Calculated properties

Within HSE06, the ($\mathrm{Ta_{Hf}}$–$\mathrm{Zr_{Hf}}$) defect complex in o-HfO$_{2}$ (Pca2$_{1}$) (charge -1, spin 1, about C1 symmetry, nucleus: O with 2 Hf at 2.03 to 2.10 Å and 1 Zr at 2.16 Å, 3.56 Å from the atom with the most spin) (remark: the electron may be partly the host's own) is found to have a net p-electron spin within the atom's projector augmented-wave sphere of 0.010 electrons. Within HSE06, the ($\mathrm{Zr_{Al}}$–$\mathrm{H_{i}}$) defect complex in α-Al$_{2}$O$_{3}$ (charge +1, spin 1/2, about C1 symmetry, nucleus: O with 3 Al at 1.85 to 1.98 Å, 1 Zr at 2.01 Å and 1 H at 2.07 Å, 2.07 Å from the atom with the most spin, mean of 2 alike) (remark: this charge is never the stable one) is found to have a net p-electron spin within the atom's projector augmented-wave sphere of 0.029 electrons.